Calculated properties

PBE0-D3(BJ)/SMD//B3LYP-D4 with no outer waters and a literature proton hydration energy run on aqueous equilibrium C3H12N2²⁺ ⇌ C3H11N2⁺ + H⁺, ligand, in any protonation state: 1,3-diaminopropane (remark: the same calculation in ωB97M-V/SMD missed its lab check; the method's mean absolute error on like measurements is 3.8 log units) finished: pKa at 25 °C = 7.5
r²SCAN-D4//ωB97X-D3(BJ) run on gas-phase dissociative ionization e⁻ + Ga(SMe)3 → Ga(SMe)2⁺ + SMe + 2 e⁻ (remark: not checked against measurements) finished: thermochemical threshold energy at 0 K = 10.01 eV
ωB97M(2)//PBE0-D3(BJ) run on the gas-phase reaction Rh(MeCp)(cod) + NH3 → Rh(NH2)(cod) + MeCpH, cod: 1,5-cyclooctadiene (remark: not checked against measurements) finished: reaction enthalpy at 298 K = 239.3 kJ/mol
ωB97M(2)//PBE0-D3(BJ) run on gas-phase reaction Al(N(CH3)2)2(iPr-amd) → Al(N(CH3)2)2 + iPr-amd, iPr-amd: N,N'-diisopropylacetamidinate (remark: not checked against measurements) finished: reaction enthalpy at 298 K = 501.6 kJ/mol
ωB97M-V//ωB97X-D3(BJ) run on ZrCl3⁻ + F dissociation channel of isolated ZrFCl3⁻ (remark: not checked against measurements; a ground state's spin is unsure) finished: dissociation energy at 0 K = 6.51 eV
optB88-vdW//rev-vdW-DF2 run on surface reaction Al(C2H5)Cl_ads → AlCl_ads + C2H5_ads on Al3Ta(110), Al termination (remark: this method puts whole depositions too far uphill) finished: reaction energy (each species adsorbed separately) = 0.62 eV
r²SCAN + defect scattering theory run on molybdenum disilicide (I4/mmm, No. 139), vanadium incorporated on the molybdenum sublattice (remark: not checked against measurements; only the initial slope, as a whole at.% may add far less; may not be converged with the cell's size) finished: residual resistivity in the dilute limit (averaged over directions) = 17.8 μΩ cm per at.%, residual resistivity in the dilute limit (along a) = 21.9 μΩ cm per at.%, residual resistivity in the dilute limit (along c) = 9.50 μΩ cm per at.%
r²SCAN ΔSCF on HSE06 geometries run on Al2O3 on (001)-oriented Ge, Al atom (bonded to 4 O at 1.74 to 1.79 Å; 4.9 Å into the amorphous Al2O3 from the interface) in a stack (remark: atoms' shifts narrowly missed their lab check; one small model of the interface; the frozen core made Al's shifts 12% off in test molecules) finished: core-level Al 2p binding-energy shift (relative to the mean line inside the amorphous Al2O3) = -0.04 eV
HSE06 run on alpha-quartz silica (P3221, No. 154), Au_i, charge 0, spin 1/2, about C1 symmetry, nucleus: O with 2 Si at 1.63 to 1.64 Å and 1 Au at 2.33 Å, 2.33 Å from the atom with the most spin (remark: this charge is never the stable one) finished: principal ¹⁷O hyperfine value (smallest in size) = -33.3 MHz, principal ¹⁷O hyperfine value (middle in size) = -33.4 MHz, principal ¹⁷O hyperfine value (largest in size) = -50.8 MHz, core-polarization part of the isotropic ¹⁷O hyperfine coupling = 4.08 MHz
rev-vdW-DF2//r²SCAN+rVV10 run on H2O/hydroxylated α-Al2O3(0001), bridging OH density 15.3 nm⁻², non-dissociative adsorption, θ = 0.73 nm⁻² (remark: not checked against measurements) finished: adsorption energy (negative if bound) = -0.66 eV
transition-state theory on rev-vdW-DF2//r²SCAN+rVV10 run on bare ruthenium(0001), bis(ethylcyclopentadienyl)ruthenium adsorbed on a full inhibitor layer of pentanenitrile (bound by BuCN → C5H8N* + ½ H2; 2.5 per nm²), less one molecule per cell,, supercell area 1.57 nm², p_gas = 10 Pa (remark: not checked against measurements; with estimated vibrations) finished: log10 of the equilibrium fractional coverage by the intact molecule, ignoring reactions (250 °C) = -4.6
r²SCAN+rVV10 run on Hf0.5Zr0.5O2:Er (Pca2₁, 6.25% cation-site substitution, 1.56% of O sites vacant for charge balance), one Hf15Zr15Er2O63 quasi-random supercell as a single-domain (111) film, equibiaxial strain of +2%, Voigt axes set with 1 on the long axis and 3 on the polarization vector counted from the fluorite structure (remark: not checked against measurements) finished: elastic constant C44 = 79 GPa, elastic constant C55 = 59 GPa, elastic constant C66 = 100 GPa
PBEsol on HSE06 geometries run on β-Ga2O3 (C2/m), Ge on Ga's site next to a vacancy of Ga, charge 0, spin 1, on the Ga site with 4 O at a mean 1.84 Å and the Ga site with 4 O at a mean 1.84 Å, about C2h symmetry, nucleus: Ga with 6 O at 1.92 to 2.11 Å, 3.47 Å from the atom with the most spin, mean of 2 alike (remark: the isotropic part lacks core polarization) finished: isotropic ⁶⁹Ga hyperfine coupling a = -2.74 MHz, axial ⁶⁹Ga hyperfine coupling b (A∥ = a + 2b) = 0.18 MHz
r²SCAN ΔSCF on r²SCAN+rVV10 geometries run on Si(111) slab with every first-layer Si terminated by a single OH, Cl atom (in ClMoO2; bonded to Mo) of the adsorbed product of the step O-H* + MoO2Cl2 → O-MoO2Cl* + HCl, 0.87 nm⁻² coverage (remark: not checked against measurements; an idealized termination; the product may have lower forms; less sure, as electrons probably drifted into a level that the hole pulls down) finished: core-level Cl 2p3/2 binding-energy shift (relative to Cl bonded to Mo in gaseous MoO2Cl2) = -2.46 eV, final-state (screening) part of the Cl 2p3/2 shift (relative to Cl bonded to Mo in gaseous MoO2Cl2) = -1.81 eV
optB88-vdW//rev-vdW-DF2 run on HF on O-precovered Mo(110) (8.0 O/nm²), slab area 1.12 × 10⁻¹⁴ cm² per cell (remark: the same calculation in rev-vdW-DF2 missed its lab check on clean surfaces) finished: adsorption energy (negative if bound) = -0.44 eV, change in adsorption energy from the clean surface (positive if weaker) = -0.11 eV
scalar-relativistic CCSD(T) run on fluorine–antimony neutral-atom pair in isolation, collision treated classically, repulsive wall only, lowest state found, as a function of relative translational energy (remark: not checked against measurements) finished: momentum-transfer cross section (at 100 eV) = 3.25 Å², momentum-transfer cross section (at 300 eV) = 1.96 Å², momentum-transfer cross section (at 1000 eV) = 0.960 Å², momentum-transfer cross section (at 3000 eV) = 0.446 Å²